{"compound": "LaAsO3", "space_group": "R3m", "method": "r2SCAN+D3(BJ)", "remark": "doubtful: it relaxed to a cell whose proportions differ from the given one's by over 8%", "min. optical phonon freq. at Γ (imag. as negative) [cm⁻¹]": 120.8, "average high-frequency dielectric constant": 3.337, "directionally averaged long-wavelength refractive index": 1.827, "birefringence (n_e − n_o)": -0.083}
{"compound": "Hf3VC3N", "space_group": "R3m", "method": "PET-MAD-S 1.6 (machine-learned potential)", "min. optical phonon freq. at Γ (imag. as negative) [cm⁻¹]": 86.93}
{"compound": "Ag8Co", "space_group": "I4/mmm", "method": "PBEsol", "remark": "not the ground state", "min. optical phonon freq. at Γ (imag. as negative) [cm⁻¹]": 87.32}
{"compound": "Li3N", "space_group": "P6/mmm", "system": "-2.4% biaxial strain in the (0001) plane", "observed": "unstrained Li3N (P6/mmm): refractive index = 2.12 (at 589 nm, only one index listed)", "method": "PBEsol", "min. optical phonon freq. at Γ (imag. as negative) [cm⁻¹]": -137.4, "average high-frequency dielectric constant": 6.002, "directionally averaged long-wavelength refractive index": 2.450}